tetragonal Cd$_4$FeOSe$_4$ (space group I$\bar{4}$, no. 82), V$_{Cd}^{0}$ center, 30-atom cell, from the pure elements by r²SCAN+rVV10 (remark: doubtful: it includes the strain energy of another functional's geometry) => formation energy 1.82 eV
MgPt2Ni (space group P4/mmm), neutral Mg vacancy, 32-atom cell by r²SCAN+rVV10 (remark: doubtful) => net spin moment of the cell 9.785 μB
cubic Sb$_5$Se$_8$(001) slab (space group F$\bar{4}$3m, no. 216), 5.8 Å film by r2SCAN meta-GGA => mean distance to the nearest neighbour 2.594 Å, distance between the film's outermost nuclei 2.943 Å, shortest distance between two atoms 2.561 Å
Ta₂WVS₈ (space group Imm2, orthorhombic), neutral S vacancy (site 2 of 4), 24-atom supercell, elemental reference states by HSE06+D3(BJ) (remark: doubtful: it includes the strain energy of another functional's geometry) => formation energy 3.71 eV
orthorhombic CaO$_3$ (space group Aea2, no. 41) by r2SCAN meta-GGA => volume 12.1 Å³/atom
monoclinic Li$_3$YAs$_2$ (space group C2/m, no. 12) by HSE06 hybrid DFT => calculated widest gap near the Fermi level 0.632 eV, calculated gap between filled and empty levels 0.632 eV
ScHfN2 (space group R-3m) by PET-OMat-S (machine-learned potential) => volume 11.6 Å³/atom
CuAl6 (space group Fmmm) by DFT (PBEsol) => calculated band gap 0.00 eV